DFT results

formula	case	theory	remark	E$_B$(Ru 3d5/2) − E$_B$(substrate Ru 3d5/2) [eV]	initial-state Ru 3d5/2 chemical shift referenced to the substrate signal [eV]	core-hole screening contribution to the Ru 3d5/2 BE shift relative to the substrate signal [eV]
bare RuAl (110) substrate	surface Ru atom (bonded to H, 6 Al and 4 Ru; level with the adsorbate-free surface's top heavy atom; one of 2 alike) beside reacted SiH3 (split into SiH (on Ru) and 2 × H (on Ru)), coverage 1.00 × 10¹⁴ cm⁻²	r2SCAN ΔSCF on r2SCAN+rVV10 geometries	its lab check passed, but had no case like this; other products may be lower	-0.04	0.06	-0.10